{"compound": "Ba8Cu3Au3Zn2 intermetallic", "space_group": "Fmm2", "system": "100% unlike-species pairs, Fmm2 ordering", "method": "PET-OMat-S (machine-learned potential)", "formation energy [eV/atom]": -0.33}
{"compound": "ordered Hf1.5Ti0.5Cu", "space_group": "Amm2", "method": "rMS-RPBEl", "remark": "doubtful: it includes the strain energy of another functional's geometry", "formation energy [eV/atom]": -0.15}
{"compound": "lithium manganese chloride (Li2MnCl4)", "space_group": "I-42m", "method": "MACE-MPA-0 (machine-learned potential)", "formation energy [eV/atom]": -1.63}
{"compound": "RuCu3Al intermetallic", "space_group": "I4mm", "method": "GGA-PBEsol", "formation energy [eV/atom]": 0.05}